First-principles data

LaBi2FeO6 (R3), at 15 GPa by PET-OMat-S (machine-learned potential) → volume 13 Å³/atom